Fe2Co3Pt (Cmmm), +0.8% biaxial strain in the (100) plane by EAM (force field) -> elastic strain energy 1.727 meV/atom, average in-plane stress (σ_xx + σ_yy)/2 (tensile > 0) 2.964 GPa
Ge2SeTe (Cm), +1.5% uniaxial strain along [010], other dimensions held by SevenNet-0 (machine-learned potential) -> elastic strain energy 1.294 meV/atom, axial stress under uniaxial loading (tensile positive) 1.024 GPa
ordered Mg0.5Zn0.5O (C2/m), +1% [010] uniaxial strain by DFT (PBEsol) -> elastic strain energy 0.717 meV/atom, axial stress under uniaxial loading (tensile positive) 2.416 GPa
anatase HfO2, ε_biax = +1% in the (001) plane, all other strains zero by r2SCAN meta-GGA -> elastic strain energy 3.685 meV/atom, average in-plane stress (σ_xx + σ_yy)/2 (tensile > 0) 4.606 GPa
VRh2Sn (I4/mmm), -0.5% biaxial strain in the (001) plane by PET-OMat-S (machine-learned potential) -> elastic strain energy 0.576 meV/atom, average in-plane stress (σ_xx + σ_yy)/2 (tensile > 0) -1.190 GPa
zinc-blende AlP (F-43m), +3% biaxial strain in the (111) plane by DFT (PBEsol) -> elastic strain energy 20.30 meV/atom, average in-plane stress (σ_xx + σ_yy)/2 (tensile > 0) 5.146 GPa
WS2 (P63/mmc), +2% [11-20] uniaxial strain by GFN1-xTB (tight binding) -> elastic strain energy 3.901 meV/atom, axial stress under uniaxial loading (tensile positive) 3.589 GPa
Tl4O3, 2D sheet, biaxially strained in plane by +2% by DFT (PBEsol) -> elastic strain energy 1.819 meV/atom, average in-plane stress (tensile positive) 1.190 N/m